First-principles data

V<sub>In</sub>[0] (next to 4 In and 8 Sc) in Sc<sub>2</sub>In<sub>3</sub> (P4/m) (30-atom simulation cell) was studied in r2SCAN meta-GGA, where its avg. 1NN radial relaxation around the defect (+ outward, − inward) equals -0.037 Å and its maximum atomic displacement in the host lattice equals 0.173 Å.
Mn<sub>3</sub>Fe<sub>2</sub>Ge<sub>3</sub> (Fmmm) was studied in TM (remark: doubtful: it includes the strain energy of another functional's geometry), where its mixing enthalpy with respect to Im-3m Mn<sub>5</sub>Ge<sub>3</sub> and Im-3m Fe<sub>5</sub>Ge<sub>3</sub> equals -21.69 meV atom⁻¹.
Within MACE-MPA-0 (machine-learned potential), Ni<sub>In</sub>[0] (next to 6 In, 2 Ni and 6 Rh) in Rh<sub>5</sub>NiIn<sub>6</sub> (P2/m) (24-atom supercell, referenced to the pure elements) (remark: doubtful) is found to have a formation energy E<sub>f</sub> of 1.26 eV.
The (110) facet of TaPd (P4/nmm) (film 7.0 angstroms in thickness) was studied in DFT (PBEsol), where its vacuum work function equals 4.59 eV.